Computed values

Formula & Symmetry & System & Method & Remark & Result \\
\hline
Ag₆InAl & R-3, #148 & (11-20) slab, 11.5 Å thick layer & r²SCAN+SOC & - & computed band-gap energy 0.00 eV \\
YNi4GaAl2 & R-3m & - & DFT-PBEsol & - & average volume per atom 14.1 A^3/atom \\
SrAuBi2 & P4/nmm & - & hybrid DFT (HSE06) & doubtful: it includes the strain energy of another functional's geometry & formation energy from the elements -0.51 eV atom⁻¹ \\
K₂ScBiTe₄ & P2/m, #10 & substitutional arsenic on the tellurium site (AsTe) (next to 2 Bi, 3 K and 1 Sc), 1 of 16 replaced & hybrid DFT (HSE06) & - & computed width of the largest electronic gap close to EF 2.053 eV; computed electronic gap between occupied and empty levels 0.000 eV \\
Nb₃Mo₂Ru & - & (010) film, thickness ≈ 14 Å, indexed as {110} in the underlying cubic cell, Ag substituted for the outermost Ru & DFT (r2SCAN) & - & computed band-gap energy 0.00 eV \\
rock-salt HfN & Fm-3m & Rh substituting for Hf, 1 in 16 & PBEsol+SOC & doubtful & electronic density of states near the Fermi level (within about 0.4 eV) 0.401 states/eV per atom; M_tot per cell 0.000 μ_B; largest local spin magnetic moment μ_spin 0.000 μ_B \\
SnPtS₂Se₂ & - & neutral selenium vacancy (VSe) (next to 1 Pt and 2 Sn) in a sheet, 36-atom simulation cell & DFT-PBEsol & doubtful & electron affinity χ 4.54 eV \\
ScIrAl2 & Cmcm & (001) surface, 7.0 Å film & r²SCAN+SOC & - & electronic density of states near the Fermi level (within about 0.2 eV) 0.438 states/eV per atom \\
Sc2AuGa3 & P3m1 & (11-20) surface, 6.5 Å film & DFT (r2SCAN) & - & E_surf 1.46 J m-2 \\
CuSiP₂ & I-42d, #122 & - & DFT-PBEsol & - & electronic density of states near the Fermi level (within about 0.4 eV) 0.473 states/eV per atom; single-crystal elastic constant C11 105.0 GPa; single-crystal elastic constant C12 114.8 GPa; single-crystal elastic constant C13 88.42 GPa; single-crystal elastic constant C33 138.7 GPa; single-crystal elastic constant C44 24.30 GPa \\
InGa₄P₃As₂ & Imm2, #44 & - & hybrid DFT (HSE06) & - & computed band-gap energy 1.87 eV \\
TaCo₄Al₃ & I4/mmm, #139 & (100) slab, 4.1 Å thick layer & DFT (r2SCAN) & - & electronic density of states near the Fermi level (within about 0.2 eV) 0.520 states/eV per atom; spin polarisation of the electronic states near the Fermi level -36.33 %; largest local spin magnetic moment μ_spin 1.164 μ_B \\
Cd₃Zn₄O₇ & Cm, #8 & neutral cadmium-on-zinc antisite defect (CdZn) (site 1 of 4), 28-atom simulation cell & hybrid DFT (HSE06) & - & mean radial displacement of the defect's first coordination shell (positive outward) 0.171 angstrom; displacement d_max of the most displaced host atom 0.218 angstrom \\
Co₄Pt₅Zn & P4/mmm, #123 & (110) slab, 5.7 Å thick layer & WC & doubtful & spin polarisation of the electronic states near the Fermi level -67.22 % \\
InAl₂NAs₂ & Cm, #8 & (010) slab, 5.6 Å thick layer & PET-MAD-S 1.6 (machine-learned potential) & - & E_surf 0.73 J m-2 \\
RbAgO₂ & Cmcm, #63 & - & WC & - & computed band-gap energy 1.14 eV \\
Y₂ScN₃ & P-3m1, #164 & (11-20) slab, 8.4 Å thick layer & SOGGA & - & electron affinity χ 2.62 eV \\
cubic Laves phase TiCr₂ & - & substitutional silicon on the titanium site (SiTi), 1 of 8 replaced & DFT (r2SCAN) & - & electronic density of states near the Fermi level (within about 0.4 eV) 0.620 states/eV per atom \\
In₂Ga₃AsSb₄ & Cm, #8 & neutral gallium-on-indium antisite defect (GaIn) (next to 3 As and 1 Sb), pure-element reservoirs, 30-atom supercell & DFT-PBEsol & - & energy of formation -0.01 eV \\
V₂RhC & P6₃/mmc, #194 & - & DFT (r2SCAN) & - & lattice parameter a 2.853 angstrom; lattice constant c 12.89 angstrom \\
ZrMn₂B₂ & I4/mmm, #139 & (100) slab, 6.7 Å thick layer & DFT-PBEsol & - & electronic density of states near the Fermi level (within about 0.2 eV) 0.782 states/eV per atom; spin polarisation of the electronic states near the Fermi level 14.72 %; largest local spin magnetic moment μ_spin 2.478 μ_B \\
nickelous chloride & P6₃mc, #186 & sheet, 2-layer slab & rVV10 & - & electron affinity χ 5.68 eV \\
FeCoPd₂Ni₅ & Cm, #8 & - & r²SCAN+rVV10 & - & computed band-gap energy 0.00 eV \\
BaBiSb & C2/c, #15 & - & hybrid DFT (HSE06) & - & computed band-gap energy 0.00 eV \\